DFT results

[PBEsol] Mg4Ge3Se5Te2 (space group R3m, #160), ε_biax = -3% in the (0001) plane: CBM effective mass = 0.23 m_e
[PET-OMat-S (machine-learned potential)] Cu3PS4 (space group I-42m, #121): GH = 36.44 GPa, Young's modulus (Voigt–Reuss–Hill average) = 95.23 GPa, elastic stiffness constant C11 = 114.1 GPa, elastic stiffness constant C12 = 63.58 GPa, elastic stiffness constant C13 = 68.20 GPa, elastic stiffness constant C33 = 110.7 GPa
[PET-OMat-S (machine-learned potential)] CrP2 (space group P6_3/mmc, #194): formation energy per atom = -0.3 eV per atom
[SevenNet-l3i5 (machine-learned potential)] TaPt2Pd (space group Pmmn, #59), ε_biax = +0.8% in the (001) plane: energy relative to the unstrained structure = 1.834 meV/atom, mean in-plane normal stress in the tension-positive convention = 2.266 GPa